First-principles data

optB88-vdW predicts that rhombohedral RaCaSe2 (space group R-3m) has a calculated smallest direct gap of 2.401 eV.

LAK predicts that MgYNO (space group P4/mmm) has a volume of 12.9 Å³/atom.

r2SCAN predicts that rhombohedral Mg3ZnO4 (space group R-3m) (uniaxially strained by -0.5% along [0001]) has a lattice constant a of 2.986 Å, a lattice constant c of 29.03 Å, a density of 4.496 g/cm³, a mean distance to the nearest neighbour of 2.098 Å, a shortest distance from O to its first shell of neighbours of 2.087 Å and a longest distance from O to its first shell of neighbours of 2.133 Å.

BLYP predicts that cubic MgScPdSn (space group F-43m) has a lowest optical phonon at the zone centre (negative if imaginary) of 28.85 cm⁻¹.

optB88-vdW predicts that hexagonal PtRh (space group P-6m2) has a volume of 15.1 Å³/atom.

LDA gives monoclinic Pb4SiGe5 (space group Cm) a volume of 27.0 Å³/atom.

HLE16 predicts that Sr2YAgTe4 (space group P2/m) (remark: doubtful) has an electron effective mass of 0.61 m_e.

r2SCAN predicts that AgGaSTe (space group I212121) (remark: doubtful) has a hole mass (harmonic mean over directions) of 0.585 m_e.

PET-OMAD-S (machine-learned potential) predicts that orthorhombic InGa3NP2As (space group Pmm2) has a highest zone-centre vibration of the computed cell of 537.5 cm⁻¹ and an energy of mixing from In4NP2As and Ga4NP2As in the Pmm2 structure of -19.42 meV/atom.

r2SCAN gives trigonal Cd3Zn3SeTe5 (space group P3m1) (external pressure of 2 GPa) (remark: without LO-TO splitting) a highest zone-center phonon of 228 cm-1.

mBEEF gives tetragonal CoPtNi2GeSi (space group P4mm) a calculated band gap of 0.00 eV.

PET-OMAD-S (machine-learned potential) gives NbSi4C5 (space group I-4m2) a volume of 11.1 Å³/atom.

LDA (VWN) predicts that VAu (space group P4/nmm) has a density of states within about 0.2 eV of the Fermi level of 1.349 states/eV per atom, a mean Fermi velocity of 2.075 10⁵ m/s, a spin polarisation near the Fermi level of 5.71 % and a largest spin moment on one atom of 0.264 μB.

r2SCAN predicts that orthorhombic lanthanum tantalate (under biaxial strain of -3.6% in the (010) plane, other dimensions fixed) has a mean distance to the nearest neighbour of 1.995 Å, a shortest distance from O to its first shell of neighbours of 1.877 Å and a longest distance from O to its first shell of neighbours of 2.068 Å.

HSE06 predicts that tetragonal HfPd5Zn (space group P4/mmm) has a lowest optical phonon at the zone centre (negative if imaginary) of 93.41 cm⁻¹.

PBEsol+D3(BJ) gives trigonal Zn3S2Te (space group P3m1) an electron effective mass of 0.14 m_e.

PET-OMAD-S (machine-learned potential) gives monoclinic Ba2AgAuO4 (space group C2/m) (sheared by +2.25% between the [100] and [001] axes) an energy relative to the unstrained cell of 0.950 meV/atom and a shear stress of 0.807 GPa.

vdW-DF3-opt1 gives tetragonal La2ZnGa3Al4 (space group P-4m2) a formation energy of -0.48 eV/atom.

r2SCAN predicts that monoclinic Li4SnSiS6 (space group Cm) has a density of 2.422 g/cm³, a mean distance to the nearest neighbour of 2.273 Å, a lattice constant a of 6.829 Å, a lattice constant b of 11.86 Å, a lattice constant c of 6.214 Å and a β of the conventional cell of 90.62 °.

PET-OMat-S (machine-learned potential) gives tetragonal Mg5PdZn (space group P4/mmm) an elastic constant C44 of 35.48 GPa, a Poisson's ratio (Hill average) of 0.285, a longitudinal speed of sound in a polycrystal of 4.907 km/s, a transverse speed of sound in a polycrystal of 2.688 km/s and an elastic Debye temperature of 326.7 K.

MS-B86bl gives tetragonal HfPtO4 (space group I41md) an electron effective mass of 1.01 m_e.

PET-OMat-S (machine-learned potential) predicts that cubic YAu2Cd (space group Fm-3m) has a formation energy of -0.70 eV/atom.

GW (G₀W₀@HSE06) gives rhombohedral Zr3N4 (zirconium(IV) nitride) (space group R-3m) (under biaxial strain of +1.6% in the (0001) plane, other dimensions fixed) a calculated smallest direct gap of 1.835 eV. Measurements on unstrained Zr3N4 (cubic (c-Zr3N4), I-43d) find a band gap of 1.6 eV.

r2SCAN+SOC predicts that orthorhombic ZrNiGeSi (space group Pmn21) has a density of states within about 0.2 eV of the Fermi level of 0.257 states/eV per atom.